Computed values

G0W0@ωB97X-D3(BJ)//ωB97X-D3(BJ) run on gaseous pyrrole finished: binding energy of occupied level 1 (counted from the highest, with levels of like energy grouped) = 8.3 eV, binding energy of occupied level 2 (counted from the highest, with levels of like energy grouped) = 9.2 eV, binding energy of occupied level 3 (counted from the highest, with levels of like energy grouped) = 13.2 eV, binding energy of occupied level 4 (counted from the highest, with levels of like energy grouped) = 13.7 eV, binding energy of occupied level 5 (counted from the highest, with levels of like energy grouped) = 13.9 eV, binding energy of occupied level 6 (counted from the highest, with levels of like energy grouped) = 14.8 eV
G0W0@ωB97X-D3(BJ)//ωB97X-D3(BJ) run on gaseous Rh(acac)(CO), name: (acetylacetonato)(carbonyl)rhodium (remark: not checked against measurements) finished: binding energy of occupied level 1 (counted from the highest, with levels of like energy grouped) = 7.7 eV, binding energy of occupied level 2 (counted from the highest, with levels of like energy grouped) = 8.1 eV, binding energy of occupied level 3 (counted from the highest, with levels of like energy grouped) = 8.4 eV, binding energy of occupied level 4 (counted from the highest, with levels of like energy grouped) = 9.2 eV, binding energy of occupied level 5 (counted from the highest, with levels of like energy grouped) = 9.3 eV, binding energy of occupied level 6 (counted from the highest, with levels of like energy grouped) = 10.6 eV
G0W0@ωB97X-D3(BJ)//ωB97X-D3(BJ) run on gaseous SiH3(CF3), name: (trifluoromethyl)silane finished: binding energy of occupied level 1 (counted from the highest, with levels of like energy grouped) = 12.6 eV, binding energy of occupied level 2 (counted from the highest, with levels of like energy grouped) = 13.6 eV, binding energy of occupied level 3 (counted from the highest, with levels of like energy grouped) = 15.2 eV, binding energy of occupied level 4 (counted from the highest, with levels of like energy grouped) = 15.8 eV, binding energy of occupied level 5 (counted from the highest, with levels of like energy grouped) = 16.8 eV, binding energy of occupied level 6 (counted from the highest, with levels of like energy grouped) = 17.8 eV
G0W0@ωB97X-D3(BJ)//ωB97X-D3(BJ) run on gaseous HfCl2(OiPr), name: dichloro(isopropoxo)hafnium (remark: not checked against measurements) finished: binding energy of occupied level 1 (counted from the highest, with levels of like energy grouped) = 7.3 eV, binding energy of occupied level 2 (counted from the highest, with levels of like energy grouped) = 11.3 eV, binding energy of occupied level 3 (counted from the highest, with levels of like energy grouped) = 11.8 eV, binding energy of occupied level 4 (counted from the highest, with levels of like energy grouped) = 12.0 eV, binding energy of occupied level 5 (counted from the highest, with levels of like energy grouped) = 12.7 eV, binding energy of occupied level 6 (counted from the highest, with levels of like energy grouped) = 13.2 eV
G0W0@ωB97X-D3(BJ)//ωB97X-D3(BJ) run on gaseous ZnCpMe, name: (cyclopentadienyl)(methyl)zinc finished: binding energy of occupied level 1 (counted from the highest, with levels of like energy grouped) = 8.7 eV
G0W0@ωB97X-D3(BJ)//ωB97X-D3(BJ) run on gaseous HfCp2(OMe)2, name: bis(cyclopentadienyl)dimethoxohafnium (remark: not checked against measurements) finished: binding energy of occupied level 1 (counted from the highest, with levels of like energy grouped) = 8.2 eV, binding energy of occupied level 2 (counted from the highest, with levels of like energy grouped) = 8.6 eV, binding energy of occupied level 3 (counted from the highest, with levels of like energy grouped) = 9.4 eV, binding energy of occupied level 4 (counted from the highest, with levels of like energy grouped) = 9.7 eV, binding energy of occupied level 5 (counted from the highest, with levels of like energy grouped) = 10.3 eV, binding energy of occupied level 6 (counted from the highest, with levels of like energy grouped) = 12.9 eV
G0W0@ωB97X-D3(BJ)//ωB97X-D3(BJ) run on gaseous NbI4, name: niobium tetraiodide (remark: not checked against measurements) finished: binding energy of occupied level 1 (counted from the highest, with levels of like energy grouped) = 7.4 eV, binding energy of occupied level 2 (counted from the highest, with levels of like energy grouped) = 9.7 eV, binding energy of occupied level 3 (counted from the highest, with levels of like energy grouped) = 10.7 eV, binding energy of occupied level 4 (counted from the highest, with levels of like energy grouped) = 10.8 eV, binding energy of occupied level 5 (counted from the highest, with levels of like energy grouped) = 11.1 eV, binding energy of occupied level 6 (counted from the highest, with levels of like energy grouped) = 11.3 eV
G0W0@ωB97X-D3(BJ)//ωB97X-D3(BJ) run on gaseous MoCl4I, name: tetrachloroiodomolybdenum (remark: not checked against measurements) finished: binding energy of occupied level 1 (counted from the highest, with levels of like energy grouped) = 9.3 eV, binding energy of occupied level 2 (counted from the highest, with levels of like energy grouped) = 9.8 eV, binding energy of occupied level 3 (counted from the highest, with levels of like energy grouped) = 10.0 eV, binding energy of occupied level 4 (counted from the highest, with levels of like energy grouped) = 10.5 eV, binding energy of occupied level 5 (counted from the highest, with levels of like energy grouped) = 11.1 eV, binding energy of occupied level 6 (counted from the highest, with levels of like energy grouped) = 11.5 eV
G0W0@ωB97X-D3(BJ)//ωB97X-D3(BJ) run on gaseous V(O)H2, name: dihydridooxovanadium (remark: not checked against measurements) finished: binding energy of occupied level 1 (counted from the highest, with levels of like energy grouped) = 9.8 eV, binding energy of occupied level 2 (counted from the highest, with levels of like energy grouped) = 10.9 eV, binding energy of occupied level 3 (counted from the highest, with levels of like energy grouped) = 11.0 eV, binding energy of occupied level 4 (counted from the highest, with levels of like energy grouped) = 11.5 eV, binding energy of occupied level 5 (counted from the highest, with levels of like energy grouped) = 11.6 eV, binding energy of occupied level 6 (counted from the highest, with levels of like energy grouped) = 13.2 eV
G0W0@ωB97X-D3(BJ)//ωB97X-D3(BJ) run on gaseous SO, name: sulfur monoxide (remark: not checked against measurements) finished: binding energy of occupied level 1 (counted from the highest, with levels of like energy grouped) = 10.5 eV, binding energy of occupied level 2 (counted from the highest, with levels of like energy grouped) = 13.9 eV, binding energy of occupied level 3 (counted from the highest, with levels of like energy grouped) = 14.9 eV, binding energy of occupied level 4 (counted from the highest, with levels of like energy grouped) = 15.8 eV, binding energy of occupied level 5 (counted from the highest, with levels of like energy grouped) = 16.1 eV, binding energy of occupied level 6 (counted from the highest, with levels of like energy grouped) = 20.2 eV
G0W0@ωB97X-D3(BJ)//ωB97X-D3(BJ) run on gaseous Hf(allyl)(NMe2)3, name: (allyl)tris(dimethylamido)hafnium (remark: not checked against measurements) finished: binding energy of occupied level 1 (counted from the highest, with levels of like energy grouped) = 7.4 eV, binding energy of occupied level 2 (counted from the highest, with levels of like energy grouped) = 8.0 eV, binding energy of occupied level 3 (counted from the highest, with levels of like energy grouped) = 8.2 eV, binding energy of occupied level 4 (counted from the highest, with levels of like energy grouped) = 8.4 eV, binding energy of occupied level 5 (counted from the highest, with levels of like energy grouped) = 10.7 eV, binding energy of occupied level 6 (counted from the highest, with levels of like energy grouped) = 11.1 eV
G0W0@ωB97X-D3(BJ)//ωB97X-D3(BJ) run on gaseous HfH(iPr)3, name: hydridotriisopropylhafnium (remark: not checked against measurements) finished: binding energy of occupied level 1 (counted from the highest, with levels of like energy grouped) = 8.6 eV, binding energy of occupied level 2 (counted from the highest, with levels of like energy grouped) = 10.1 eV, binding energy of occupied level 3 (counted from the highest, with levels of like energy grouped) = 11.9 eV, binding energy of occupied level 4 (counted from the highest, with levels of like energy grouped) = 11.9 eV, binding energy of occupied level 5 (counted from the highest, with levels of like energy grouped) = 12.2 eV, binding energy of occupied level 6 (counted from the highest, with levels of like energy grouped) = 12.3 eV
G0W0@ωB97X-D3(BJ)//ωB97X-D3(BJ) run on gaseous VCl3(NEt2), name: trichloro(diethylamido)vanadium (remark: not checked against measurements) finished: binding energy of occupied level 1 (counted from the highest, with levels of like energy grouped) = 9.1 eV, binding energy of occupied level 2 (counted from the highest, with levels of like energy grouped) = 9.6 eV, binding energy of occupied level 3 (counted from the highest, with levels of like energy grouped) = 9.9 eV, binding energy of occupied level 4 (counted from the highest, with levels of like energy grouped) = 11.1 eV, binding energy of occupied level 5 (counted from the highest, with levels of like energy grouped) = 11.5 eV, binding energy of occupied level 6 (counted from the highest, with levels of like energy grouped) = 11.8 eV
G0W0@ωB97X-D3(BJ)//ωB97X-D3(BJ) run on gaseous Mo(NH2)2, name: diamidomolybdenum (remark: not checked against measurements) finished: binding energy of occupied level 1 (counted from the highest, with levels of like energy grouped) = 7.3 eV, binding energy of occupied level 2 (counted from the highest, with levels of like energy grouped) = 8.1 eV, binding energy of occupied level 3 (counted from the highest, with levels of like energy grouped) = 8.2 eV, binding energy of occupied level 4 (counted from the highest, with levels of like energy grouped) = 8.5 eV, binding energy of occupied level 5 (counted from the highest, with levels of like energy grouped) = 9.4 eV, binding energy of occupied level 6 (counted from the highest, with levels of like energy grouped) = 9.8 eV
G0W0@ωB97X-D3(BJ)//ωB97X-D3(BJ) run on gaseous AgCl(C2H4), name: chloro(ethylene)silver (remark: not checked against measurements) finished: binding energy of occupied level 1 (counted from the highest, with levels of like energy grouped) = 9.6 eV, binding energy of occupied level 2 (counted from the highest, with levels of like energy grouped) = 10.0 eV, binding energy of occupied level 3 (counted from the highest, with levels of like energy grouped) = 11.7 eV, binding energy of occupied level 4 (counted from the highest, with levels of like energy grouped) = 12.7 eV, binding energy of occupied level 5 (counted from the highest, with levels of like energy grouped) = 12.9 eV, binding energy of occupied level 6 (counted from the highest, with levels of like energy grouped) = 14.0 eV
G0W0@ωB97X-D3(BJ)//ωB97X-D3(BJ) run on gaseous IrCp(CO), name: carbonyl(cyclopentadienyl)iridium (remark: not checked against measurements; a ground state's spin is unsure) finished: binding energy of occupied level 1 (counted from the highest, with levels of like energy grouped) = 7.2 eV, binding energy of occupied level 2 (counted from the highest, with levels of like energy grouped) = 7.4 eV, binding energy of occupied level 3 (counted from the highest, with levels of like energy grouped) = 8.1 eV, binding energy of occupied level 4 (counted from the highest, with levels of like energy grouped) = 8.4 eV, binding energy of occupied level 5 (counted from the highest, with levels of like energy grouped) = 8.7 eV, binding energy of occupied level 6 (counted from the highest, with levels of like energy grouped) = 9.1 eV
G0W0@ωB97X-D3(BJ)//ωB97X-D3(BJ) run on gaseous SiH3(SH), name: (sulfanyl)silane finished: binding energy of occupied level 1 (counted from the highest, with levels of like energy grouped) = 10.1 eV, binding energy of occupied level 2 (counted from the highest, with levels of like energy grouped) = 12.0 eV, binding energy of occupied level 3 (counted from the highest, with levels of like energy grouped) = 12.9 eV, binding energy of occupied level 4 (counted from the highest, with levels of like energy grouped) = 13.2 eV, binding energy of occupied level 5 (counted from the highest, with levels of like energy grouped) = 14.7 eV, binding energy of occupied level 6 (counted from the highest, with levels of like energy grouped) = 18.2 eV
G0W0@ωB97X-D3(BJ)//ωB97X-D3(BJ) run on gaseous FeI(CO)3, name: tricarbonyliodoiron (remark: not checked against measurements; a ground state's spin is unsure) finished: binding energy of occupied level 1 (counted from the highest, with levels of like energy grouped) = 8.5 eV, binding energy of occupied level 2 (counted from the highest, with levels of like energy grouped) = 8.5 eV, binding energy of occupied level 3 (counted from the highest, with levels of like energy grouped) = 8.7 eV, binding energy of occupied level 4 (counted from the highest, with levels of like energy grouped) = 8.7 eV, binding energy of occupied level 5 (counted from the highest, with levels of like energy grouped) = 8.8 eV, binding energy of occupied level 6 (counted from the highest, with levels of like energy grouped) = 9.3 eV
G0W0@ωB97X-D3(BJ)//ωB97X-D3(BJ) run on gaseous MoO2HCl, name: chlorohydridodioxomolybdenum (remark: not checked against measurements) finished: binding energy of occupied level 1 (counted from the highest, with levels of like energy grouped) = 12.3 eV, binding energy of occupied level 2 (counted from the highest, with levels of like energy grouped) = 12.4 eV, binding energy of occupied level 3 (counted from the highest, with levels of like energy grouped) = 12.7 eV, binding energy of occupied level 4 (counted from the highest, with levels of like energy grouped) = 12.7 eV, binding energy of occupied level 5 (counted from the highest, with levels of like energy grouped) = 13.5 eV, binding energy of occupied level 6 (counted from the highest, with levels of like energy grouped) = 14.2 eV
G0W0@ωB97X-D3(BJ)//ωB97X-D3(BJ) run on gaseous ScCl3(SMe2), name: trichloro(dimethyl sulfide)scandium (remark: not checked against measurements) finished: binding energy of occupied level 1 (counted from the highest, with levels of like energy grouped) = 11.0 eV, binding energy of occupied level 2 (counted from the highest, with levels of like energy grouped) = 11.1 eV, binding energy of occupied level 3 (counted from the highest, with levels of like energy grouped) = 11.5 eV, binding energy of occupied level 4 (counted from the highest, with levels of like energy grouped) = 11.7 eV, binding energy of occupied level 5 (counted from the highest, with levels of like energy grouped) = 12.2 eV, binding energy of occupied level 6 (counted from the highest, with levels of like energy grouped) = 12.7 eV
G0W0@ωB97X-D3(BJ)//ωB97X-D3(BJ) run on gaseous Co(CO), name: carbonylcobalt (remark: not checked against measurements; spin-contaminated) finished: binding energy of occupied level 1 (counted from the highest, with levels of like energy grouped) = 6.6 eV, binding energy of occupied level 2 (counted from the highest, with levels of like energy grouped) = 7.9 eV, binding energy of occupied level 3 (counted from the highest, with levels of like energy grouped) = 7.9 eV, binding energy of occupied level 4 (counted from the highest, with levels of like energy grouped) = 8.3 eV, binding energy of occupied level 5 (counted from the highest, with levels of like energy grouped) = 8.9 eV, binding energy of occupied level 6 (counted from the highest, with levels of like energy grouped) = 9.0 eV
G0W0@ωB97X-D3(BJ)//ωB97X-D3(BJ) run on gaseous CF2I, name: difluoroiodomethyl radical (remark: not checked against measurements) finished: binding energy of occupied level 1 (counted from the highest, with levels of like energy grouped) = 9.4 eV, binding energy of occupied level 2 (counted from the highest, with levels of like energy grouped) = 10.7 eV, binding energy of occupied level 3 (counted from the highest, with levels of like energy grouped) = 11.2 eV, binding energy of occupied level 4 (counted from the highest, with levels of like energy grouped) = 13.8 eV, binding energy of occupied level 5 (counted from the highest, with levels of like energy grouped) = 14.5 eV, binding energy of occupied level 6 (counted from the highest, with levels of like energy grouped) = 16.1 eV
G0W0@ωB97X-D3(BJ)//ωB97X-D3(BJ) run on gaseous Sn(OEt)4, name: tetraethoxotin finished: binding energy of occupied level 1 (counted from the highest, with levels of like energy grouped) = 10.2 eV
G0W0@ωB97X-D3(BJ)//ωB97X-D3(BJ) run on gaseous VOCl3, name: trichlorooxovanadium (remark: not checked against measurements) finished: binding energy of occupied level 1 (counted from the highest, with levels of like energy grouped) = 12.0 eV, binding energy of occupied level 2 (counted from the highest, with levels of like energy grouped) = 12.1 eV, binding energy of occupied level 3 (counted from the highest, with levels of like energy grouped) = 12.9 eV, binding energy of occupied level 4 (counted from the highest, with levels of like energy grouped) = 13.2 eV, binding energy of occupied level 5 (counted from the highest, with levels of like energy grouped) = 13.9 eV, binding energy of occupied level 6 (counted from the highest, with levels of like energy grouped) = 14.2 eV